DFT results

According to HSE06 on r²SCAN geometries, a Zn atom (bonded to 4 O; 3.39 Å from the defect) at an O vacancy (charge +2; the missing O was bonded to 2 In and 1 Zn; nearest metals In at 2.3 Å, Zn at 2.3 Å, In at 2.7 Å, Zn at 2.8 Å and Zn at 2.9 Å) in amorphous In-Zn-O with In:Zn = 1:3 (remark: such values missed their lab check; a learned potential made the glass) has a C_Q (e²qQ/h) of ⁶⁷Zn of 46.2 MHz. According to LAK on r²SCAN geometries, a Zn atom (bonded to 4 O and 1 H; to 4 O without the defect; 2.12 Å from the defect) at interstitial H (charge -1; as H on metal; nearest metals In at 1.8 Å, Zn at 1.9 Å, Zn at 2.1 Å, Zn at 2.3 Å and In at 3.2 Å) in amorphous InGaZnO4 generated with a cooling rate of 3 K/ps (remark: such values missed their lab check; a learned potential made the glass; usually not the lowest form at this charge; includes a lasting rearrangement of the glass) has a C_Q (e²qQ/h) of ⁶⁷Zn of 21.4 MHz. At the LAK on r²SCAN geometries level, a Zn atom (bonded to 4 O; 2.95 Å from the defect) at an O vacancy holding two H (charge 0; as two H on metals; the missing O was bonded to 2 In and 2 Zn; nearest metals Zn at 1.8 Å, In at 2.2 Å, In at 2.4 Å, Zn at 3.0 Å and Ga at 3.4 Å) in amorphous In-Ga-Zn-O (In:Ga:Zn = 1:1:2) (remark: such values missed their lab check; a learned potential made the glass) shows a C_Q (e²qQ/h) of ⁶⁷Zn of 38.9 MHz. At the DFT (r2SCAN) level, a Zn atom (bonded to 4 O at 1.91 to 2.04 Å) in amorphous In-Ga-Zn oxide (In:Ga:Zn = 5:1:3) (defect-free, quenched sample 4) (remark: such values missed their lab check; a learned potential made the glass) shows a C_Q (e²qQ/h) of ⁶⁷Zn of -20.2 MHz and an EFG tensor asymmetry of 0.14. At the DFT (r2SCAN) level, a Zn atom (bonded to 4 O at 1.93 to 2.06 Å) in amorphous In-Ga-Zn-O (In:Ga:Zn = 2:1:2) (pristine, quenched model 4) (remark: such values missed their lab check; a learned potential made the glass) shows a C_Q (e²qQ/h) of ⁶⁷Zn of 22.5 MHz and an EFG tensor asymmetry of 0.30. According to DFT (r2SCAN), a Zn atom (bonded to 4 O at 1.93 to 2.11 Å) in amorphous In-Ga-Zn-O (In:Ga:Zn = 1:3:6) (pristine, quenched model 3) (remark: such values missed their lab check; a learned potential made the glass) has a C_Q (e²qQ/h) of ⁶⁷Zn of 21.4 MHz and an EFG tensor asymmetry of 0.35. According to LAK on r²SCAN geometries, a Zn atom (bonded to 4 O at 1.87 to 2.00 Å) in amorphous Ga-Zn-O with Ga:Zn = 1:2 (pristine, quenched model 2) (remark: such values missed their lab check; a learned potential made the glass) has a C_Q (e²qQ/h) of ⁶⁷Zn of -17.1 MHz. At the LAK on r²SCAN geometries level, a Zn atom (bonded to 4 O; 2.46 Å from the defect) at interstitial H (charge -1; as a hydroxyl; nearest metals Zn at 2.4 Å, Zn at 2.5 Å, In at 2.6 Å, In at 2.6 Å and In at 2.7 Å) in amorphous In-Ga-Zn-O (In:Ga:Zn = 2:1:3) (remark: such values missed their lab check; a learned potential made the glass; metals trap two of the electrons, and in HSE06 such forms are almost never as stable as charge +1; includes a lasting rearrangement of the glass; the sign means little, as η is near 1) shows a C_Q (e²qQ/h) of ⁶⁷Zn of 16.7 MHz.